Calculated properties

Q: What does r²SCAN on HSE06 geometries give for Rh on Mg's site in MgO (Fm-3m) (charge +2, spin 1/2, about D4h symmetry, nucleus: Mg with 6 O at 2.05 to 2.15 Å, 3.03 Å from the atom with the most spin, mean of 4 alike) (remark: the isotropic part lacks core polarization)?
A: The A_iso(²⁵Mg) is -1.58 MHz and the axial component b of the ²⁵Mg hyperfine tensor (A_∥ = A_iso + 2b) is -0.36 MHz.